First-principles data

SrPa2S6 (P-31m)
functional: r2SCAN+rVV10
Pa–S nearest-neighbor distance: 2.64 Å
Sr–S nearest-neighbor distance: 3.02 Å

Ta3Fe4Ga (R-3m)
functional: r²SCAN
Ta–Fe nearest-neighbor distance: 2.56 Å
Fe–Ga nearest-neighbor distance: 2.62 Å

Zr2PdZn16 (R3m)
functional: r²SCAN
nearest-neighbour Zn–Zn distance: 2.47 Å
Pd–Zn nearest-neighbor distance: 2.61 Å
Zr–Zn nearest-neighbor distance: 2.95 Å
Zr–Pd nearest-neighbor distance: 3.03 Å

La2YRh (Pnma)
functional: r²SCAN
Y–Rh nearest-neighbor distance: 2.84 Å
La–Rh nearest-neighbor distance: 2.92 Å

Na2LiSb (P63/mmc)
functional: r2SCAN+rVV10
Li–Sb nearest-neighbor distance: 2.86 Å
nearest-neighbour Na–Na distance: 3.13 Å

ScNbNi4Al2 (P4/mmm)
functional: r²SCAN
Nb–Ni nearest-neighbor distance: 2.54 Å
Ni–Al nearest-neighbor distance: 2.54 Å
Sc–Ni nearest-neighbor distance: 2.65 Å

Y4In2O (P2_1/m)
functional: r²SCAN
Y–O nearest-neighbor distance: 2.20 Å
Y–In nearest-neighbor distance: 3.10 Å

Rb2LiLuCl6 (Fm-3m)
functional: r2SCAN+rVV10
Li–Cl nearest-neighbor distance: 2.52 Å
Lu–Cl nearest-neighbor distance: 2.56 Å
Rb–Cl nearest-neighbor distance: 3.59 Å

YFe5Al7 (Imm2)
functional: r²SCAN
Fe–Al nearest-neighbor distance: 2.49 Å
nearest-neighbour Fe–Fe distance: 2.49 Å
Y–Al nearest-neighbor distance: 2.92 Å

La2Cu2Si3 (Cmcm)
functional: r²SCAN
nearest-neighbour Si–Si distance: 2.38 Å
Cu–Si nearest-neighbor distance: 2.43 Å
La–Si nearest-neighbor distance: 3.06 Å

Y2Ni4GeSb3 (P-4m2)
functional: r²SCAN
Ni–Ge nearest-neighbor distance: 2.45 Å
Ni–Sb nearest-neighbor distance: 2.45 Å
Y–Sb nearest-neighbor distance: 3.24 Å

UTe4Cl6 (C2/m)
functional: r2SCAN+rVV10
U–Cl nearest-neighbor distance: 2.57 Å
nearest-neighbour Te–Te distance: 2.70 Å

Y3PdCd3Ge2 (P-62m)
functional: r²SCAN
Pd–Cd nearest-neighbor distance: 2.78 Å
Cd–Ge nearest-neighbor distance: 2.81 Å
Y–Pd nearest-neighbor distance: 3.00 Å

MnIr2Al4 (R-3m)
functional: r²SCAN
Ir–Al nearest-neighbor distance: 2.48 Å
Mn–Al nearest-neighbor distance: 2.67 Å

Sc3MnC3 (Cmcm)
functional: r²SCAN
Mn–C nearest-neighbor distance: 1.80 Å
Sc–C nearest-neighbor distance: 2.22 Å

Ni5CuGa4 (P4/mmm)
functional: r²SCAN
Ni–Ga nearest-neighbor distance: 2.43 Å
Ni–Cu nearest-neighbor distance: 2.46 Å

SrPdCu (P-6m2)
functional: r²SCAN
Pd–Cu nearest-neighbor distance: 2.49 Å
Sr–Pd nearest-neighbor distance: 3.26 Å

Sc2Pd4InSn (R-3m)
functional: r²SCAN
Pd–Sn nearest-neighbor distance: 2.82 Å
Sc–Pd nearest-neighbor distance: 2.82 Å
Pd–In nearest-neighbor distance: 2.83 Å

KBa2IO6 (R-3)
functional: r²SCAN
I–O nearest-neighbor distance: 1.89 Å
K–O nearest-neighbor distance: 2.53 Å
Ba–O nearest-neighbor distance: 2.73 Å

C20H15AuN2Sn (C2/c)
functional: r2SCAN+rVV10
H–C nearest-neighbor distance: 1.08 Å
N–C nearest-neighbor distance: 1.16 Å
nearest-neighbour C–C distance: 1.39 Å
Au–C nearest-neighbor distance: 1.97 Å
Sn–C nearest-neighbor distance: 2.13 Å

SrRh6SiAs3 (P-6m2)
functional: r²SCAN
Rh–As nearest-neighbor distance: 2.48 Å
Rh–Si nearest-neighbor distance: 2.48 Å
Sr–As nearest-neighbor distance: 3.05 Å

ZrMoCr (Imma)
functional: r²SCAN
nearest-neighbour Mo–Mo distance: 2.59 Å
nearest-neighbour Cr–Cr distance: 2.61 Å
Zr–Cr nearest-neighbor distance: 3.05 Å

Rh2AgSn4 (R-3m)
functional: r²SCAN
Rh–Sn nearest-neighbor distance: 2.67 Å
Rh–Ag nearest-neighbor distance: 2.78 Å

Y5RhGa2 (Pbam)
functional: r²SCAN
Y–Rh nearest-neighbor distance: 2.73 Å
Y–Ga nearest-neighbor distance: 3.04 Å